Simulation summary

## copper dialuminide (CuAl2) (space group I4/mcm), bound P–vacancy pair, with the vacancy on the Cu site,
RPBE on rescaled r2SCAN geometries results
remark: not checked against measurements
log₁₀ cv for 50% P trapping at 100 °C (cv in vacancies per host atom): -15.4
log₁₀ cv for 50% P trapping at 400 °C (cv in vacancies per host atom): -8.7
log₁₀ cv for 50% P trapping at 800 °C (cv in vacancies per host atom): -5.6

## NiSi (space group Pnma), P trapped at a vacancy of Ni
r2SCAN+rVV10 on rescaled r2SCAN geometries results
remark: not checked against measurements
log₁₀ cv for 50% P trapping at 100 °C (cv in vacancies per host atom): -28.0
log₁₀ cv for 50% P trapping at 400 °C (cv in vacancies per host atom): -15.8
log₁₀ cv for 50% P trapping at 800 °C (cv in vacancies per host atom): -10.2

## copper (Cu) (space group Fm-3m), P at a vacancy trap site
r2SCAN+rVV10 on rescaled r2SCAN geometries results
remark: not checked against measurements
log₁₀ cv for 50% P trapping at 100 °C (cv in vacancies per host atom): -50.7
log₁₀ cv for 50% P trapping at 400 °C (cv in vacancies per host atom): -28.0
log₁₀ cv for 50% P trapping at 800 °C (cv in vacancies per host atom): -17.5

## molybdenum (Mo) (space group Im-3m), P at a vacancy trap site
r²SCAN results
remark: not checked against measurements
log₁₀ cv for 50% P trapping at 100 °C (cv in vacancies per host atom): -94.4
log₁₀ cv for 50% P trapping at 400 °C (cv in vacancies per host atom): -52.7
log₁₀ cv for 50% P trapping at 800 °C (cv in vacancies per host atom): -33.4

## TiSi2 (space group Fddd), P trapped at a vacancy of Si
RPBE on rescaled r2SCAN geometries results
remark: not checked against measurements; a lower, broken-up form of the interstitial isn't counted
log₁₀ cv for 50% P trapping at 100 °C (cv in vacancies per host atom): -67.5
log₁₀ cv for 50% P trapping at 400 °C (cv in vacancies per host atom): -37.2
log₁₀ cv for 50% P trapping at 800 °C (cv in vacancies per host atom): -23.1